[LDA] BaGaIrSr in R3m: computed band gap E_g = 0.00 eV